Computed values

- AlB3N3As in R3m, rhombohedral: MS-PBEl mean atomic volume 9 Å^3/atom
- Sr5AsP7 in Cm: DFT-LDA computed E_g 0.9 eV